Calculated properties

r²SCAN+rVV10 run on Rb1 S1 Tl1 (P3m1, trigonal) finished: number of electrons in occupied 4p states per Rb atom = 6.0, occupied Rb 4p band centre relative to the VBM = -10.98 eV, number of electrons in occupied 6s states per Tl atom = 1.7, occupied Tl 6s band centre relative to the VBM = -4.53 eV, number of electrons in occupied 6p states per Tl atom = 1.3, number of electrons in occupied 3p states per S atom = 4.9
r²SCAN run on Bi1 S2 Ti1 (R-3m, rhombohedral) finished: total DOS at the Fermi energy calculated with SOC = 0.51 per eV per atom
r²SCAN run on Bi2 Si1 Zr6 (P-62m, hexagonal) finished: DOS at the Fermi level = 0.35 per eV per atom
r²SCAN run on O12 Re2 Yb5 (C2/m, monoclinic) finished: Re magnetic moment = -0.05 μB
r²SCAN run on Al3 Au2 Ca2 In1 (Cm, monoclinic) finished: interband part of Im ε(ω) at a photon energy of 3 eV = 15, interband part of Im ε(ω) at a photon energy of 5 eV = 4.7
HSE run on C₁₄H₁₄N₄O₆ (P-1, triclinic) finished: calculated E_g (direct) = 3.48 eV, bandgap calculated with spin–orbit coupling (SOC) = 3.43 eV
r²SCAN+U run on NiAu2InO6 (C2/c) finished: number of electrons in occupied 5p states per In atom = 0.7, occupied In 5p band centre relative to the VBM = -3.86 eV, number of electrons in occupied 2p states per O atom = 4.9, occupied O 2p band centre relative to the VBM = -3.34 eV
r²SCAN run on TiNiPt2 (I4/mmm) finished: d_NN(Ni–Pt) = 2.69 Å, d_NN(Ti–Pt) = 2.69 Å